First-principles data

ordered NbAs₀.₅P₀.₅ (No. 44) was studied in DFT-PBEsol, where its E_form equals -0.92 eV atom⁻¹. Within DFT (r2SCAN), ordered In₀.₅Al₀.₅P₀.₅As₀.₅ (No. 156) is found to have an E_form of -0.49 eV atom⁻¹.